Compound	Symmetry	System	Method	Result	experimental value
Th3Ni2PtP4	I-42d, No. 122	-	r2SCAN meta-GGA	D_calc 9.81 g/cm³; energy relative to competing phases 144 meV atom⁻¹; atomisation energy per atom 5.86 eV per atom	-
Na3B3OBr	I4/mmm	-	r2SCAN+rVV10	D_calc 2.72 g/cm³; energy relative to competing phases 164 meV atom⁻¹; atomisation energy per atom 4.29 eV per atom	-
LiPt	Pm-3m, No. 221	-	r2SCAN meta-GGA	D_calc 13.43 g/cm³; atomisation energy per atom 4.14 eV per atom; total DOS at the Fermi energy 0.329 per eV per atom	-
La2Te3	R-3c, No. 167	-	r2SCAN+rVV10	D_calc 6.39 g/cm³; energy relative to competing phases 78 meV atom⁻¹; atomisation energy per atom 5.00 eV per atom	La2Te3 (I-43d): cohesive energy 4.76 eV per atom (heats of formation); La2Te3 (Th3P4-defect structure, I-43d): density 6.6 g/cm³
PaSb2	P4/nmm, No. 129	-	r2SCAN meta-GGA	D_calc 9.59 g/cm³; energy relative to competing phases -118 meV atom⁻¹; atomisation energy per atom 4.45 eV per atom; total DOS at the Fermi energy 0.78 per eV per atom	-
CuBe3S4	Pmm2, No. 25	-	r2SCAN+rVV10	D_calc 3.03 g/cm³; atomisation energy per atom 4.46 eV per atom; total DOS at the Fermi energy 0.303 per eV per atom	-
BaSnS2	Cc	-	r2SCAN+rVV10	D_calc 4.51 g/cm³; energy relative to competing phases 16 meV atom⁻¹; atomisation energy per atom 4.48 eV per atom	BaSnS2 (monoclinic, P21/c): density 4.6298 g/cm³ (X-ray density)
LiSr2Mg2As3	P63/mmc	-	r2SCAN+rVV10	D_calc 3.89 g/cm³; energy relative to competing phases 1 meV atom⁻¹; atomisation energy per atom 3.47 eV per atom	-
Fe4Mo3O13	P1, No. 1	-	r2SCAN+U	D_calc 2.37 g/cm³; energy relative to competing phases 182 meV atom⁻¹	-
CsNaSnSeS	Pnma, No. 62	-	r2SCAN+rVV10	D_calc 4.06 g/cm³; atomisation energy per atom 3.30 eV per atom	-
Ba3(BO3)2	R-3c, No. 167	-	r2SCAN meta-GGA	D_calc 4.98 g/cm³; energy relative to competing phases 7 meV atom⁻¹; atomisation energy per atom 6.25 eV per atom	-
RbCr2F6	Imma, No. 74	-	r2SCAN+U	D_calc 3.61 g/cm³	-
K2TaBr6	P21/c, No. 14	-	r2SCAN+rVV10	D_calc 4.38 g/cm³; atomisation energy per atom 3.59 eV per atom	-
Na4BaP2	R-3m, No. 166	-	r2SCAN+rVV10	D_calc 2.77 g/cm³; energy relative to competing phases 19 meV atom⁻¹; atomisation energy per atom 2.65 eV per atom	-
scheelite-type RbRuO4	-	-	r2SCAN meta-GGA	D_calc 3.71 g/cm³; energy relative to competing phases -15 meV atom⁻¹; atomisation energy per atom 4.29 eV per atom	-
Y2CoTiO6	P21/m	-	r2SCAN+U	D_calc 5.54 g/cm³; energy relative to competing phases 9 meV atom⁻¹	-
Zr2AgH2	I4/mmm, No. 139	-	r2SCAN+D3	D_calc 7.27 g/cm³; energy relative to competing phases 93 meV atom⁻¹; total DOS at the Fermi energy 0.70 per eV per atom	-
MgAuCd	P-62m	-	r2SCAN meta-GGA	D_calc 9.49 g/cm³; energy relative to competing phases 37 meV atom⁻¹; atomisation energy per atom 2.44 eV per atom; total DOS at the Fermi energy 0.28 per eV per atom	-
Mn3TaO6	P1, No. 1	-	r2SCAN+U	D_calc 6.42 g/cm³	-
MnOsO4	P21/c, No. 14	-	r2SCAN meta-GGA	D_calc 8.50 g/cm³; atomisation energy per atom 5.33 eV per atom	-
AgSrTeF	P4/nmm	-	r2SCAN+rVV10	D_calc 6.38 g/cm³; energy relative to competing phases -25 meV atom⁻¹; atomisation energy per atom 4.30 eV per atom	-
Tl2PdSe2	Immm, No. 71	-	r2SCAN meta-GGA	D_calc 8.38 g/cm³; energy relative to competing phases 13 meV atom⁻¹; atomisation energy per atom 3.10 eV per atom	-
Sr3Fe2O5I2	I4/mmm, No. 139	-	r2SCAN+U	D_calc 5.13 g/cm³; energy relative to competing phases -7 meV atom⁻¹	-
CuCoP2S6	P-31c, No. 163	-	r2SCAN+rVV10	D_calc 3.41 g/cm³; energy relative to competing phases 46 meV atom⁻¹; atomisation energy per atom 3.78 eV per atom	-
InO(OH)	Pmn21, No. 31	-	r2SCAN+rVV10	D_calc 6.19 g/cm³; energy relative to competing phases -8 meV atom⁻¹	density 6.25 g/cm³ (X-ray density)
NaB3O5	Cc, No. 9	no spin	DFT (PBE)	D_calc 2.35 g/cm³; atomisation energy per atom 6.30 eV per atom	(Na2O)0.25(B2O3)0.75 (alloy, amorphous): density 2.266 g/cm³ (annealed glass, batch composition, Archimedes in kerosene)
La2CuGaO6	R-3, No. 148	-	r2SCAN meta-GGA	D_calc 7.18 g/cm³; energy relative to competing phases 37 meV atom⁻¹; atomisation energy per atom 5.74 eV per atom	-
Ba2YUO6	Fm-3m, No. 225	-	r2SCAN meta-GGA	D_calc 6.93 g/cm³; energy relative to competing phases 23 meV atom⁻¹; atomisation energy per atom 6.62 eV per atom	-
C2H4O3Se	P-1, No. 2	-	r2SCAN+D4	D_calc 2.40 g/cm³; energy relative to competing phases 409 meV atom⁻¹	-
AgZn2InS4	Pc, No. 7	-	r2SCAN+rVV10	D_calc 4.63 g/cm³; energy relative to competing phases 9 meV atom⁻¹; atomisation energy per atom 3.44 eV per atom	-
ThSnS3	Pnma, No. 62	-	r2SCAN+rVV10	D_calc 5.17 g/cm³; energy relative to competing phases 131 meV atom⁻¹; atomisation energy per atom 5.30 eV per atom	-
K2Na4Ir2O7	C2/m, No. 12	-	r2SCAN meta-GGA	D_calc 4.55 g/cm³; atomisation energy per atom 4.01 eV per atom	-